When a bilayer of GaSe-type Ga2SSe (Se-Ga-Ga-S from the bottom) on GaS midway between AbbA BccB and AbbA CaaC stacking (anion positions in capital letters, lowest plane first, strained to remove the lattice mismatch) is calculated with r²SCAN+rVV10 (remark: not checked against measurements), the energy relative to AbbA BccB stacking is 11.48 meV per unit cell, the interlayer spacing between the facing atomic planes is 3.384 Å and the electrostatic potential step (vacuum above minus below) is -213.8 mV.
We ran rev-vdW-DF2 on a parallel bilayer of GaSe-type AlSe on GaSe in AbbA AbbA stacking (anion positions in capital letters, lowest plane first, strained to remove the lattice mismatch) (remark: not checked against measurements; sensitive to the choice of valence shells) and found that its energy relative to AbbA BccB stacking is 65.58 meV per unit cell and its interlayer spacing between the facing atomic planes is 3.866 Å.